Ag7Ga2Al2 (space group Imm2, #44) by r²SCAN -> Ag 4d contribution to N(E_F) in states per eV per Ag atom 0.054, Ga 4s contribution to N(E_F) in states per eV per Ga atom 0.099, Ga 4p contribution to N(E_F) in states per eV per Ga atom 0.45, Al 3p contribution to N(E_F) in states per eV per Al atom 0.31
PdAg3 (space group Pmmn, #59) by r²SCAN -> electronic density of states at the Fermi level N(E_F) 0.25 per eV per atom
La3Ni7Au2 (space group R-3m) by r²SCAN -> average La Bader charge 1.32 e, average Ni Bader charge -0.36 e, average Au Bader charge -0.70 e
Lu6Ni2Sn (space group Immm), 119Sn Mössbauer spectrum by r²SCAN -> average Mössbauer isomer shift (IS) referenced to CaSnO3 or SnO2 1.75 mm/s